{"compound": "N-Al2Ga dangling bond near the polar Al₀.₂₅Ga₀.₇₅N/SiO₂ interfaces", "system": "0.8 Å into the Al0.25Ga0.75N from interface 2, the N face, (000-1), of Al0.25Ga0.75N against SiO2, total charge 0, reaction: N-H → bare N + H on a nearby anion", "method": "RPBE", "remark": "one path at one site in one model; the end is hardly a minimum; not checked against measurements", "reaction energy (final less initial state) [eV]": 1.03}
{"compound": "N vacancy close to the GaN(0001)/HfO₂ interface", "system": "6.2 Å into the GaN from interface 2, the N face, (000-1), of GaN against HfO2, total charge +2, reaction: H in the N vacancy → the vacancy + H on a nearby anion", "method": "DFT-HSE06", "remark": "one path at one site in one model; an end point may not be fully relaxed; the path dips below its end; the products have a lower arrangement; not checked against measurements", "reaction energy (final less initial state) [eV]": 1.41}
{"compound": "Si dangling bond with one O and two C back-bonds close to the interface between a SiO₂ overlayer and 3C-SiC(001)", "system": "0.8 Å into the 3C-SiC from interface 1, total charge 0, reaction: Si• + H2 → Si-H + H", "method": "RPBE", "remark": "one path at one site in one model; the reactants have a lower arrangement; the products have a lower arrangement; the same calculation in HSE06 missed its lab check", "reaction energy (final less initial state) [eV]": 0.87}
{"compound": "threefold-coordinated Ge atom with one dangling bond and three Ge neighbours, near the interface between GeO₂ and Ge(001)", "system": "1.5 Å into the Ge from interface 2, total charge 0, reaction: Ge• + H2O → Ge-OH + H", "method": "RPBE", "remark": "one path at one site in one model; the end is hardly a minimum; not checked against measurements", "reaction energy (final less initial state) [eV]": 1.87}
{"compound": "dangling bond on an As atom back-bonded to one As, one Ga and one In, near the interface between Al₂O₃ and In₀.₅Ga₀.₅As(001) terminated by As", "system": "1.3 Å into the In0.5Ga0.5As from interface 1, the upper As-terminated (001) face of In0.5Ga0.5As against Al2O3, total charge 0, reaction: among the atoms of As• + HCl, a step that breaks Al-O and Cl-H and forms As-H, Al-Cl, O-Al, O-Al, Al-O and Al-Cl", "method": "RPBE", "remark": "one path at one site in one model; may include a change elsewhere in the stack; the start is hardly a minimum; not checked against measurements", "reaction energy (final less initial state) [eV]": -2.07}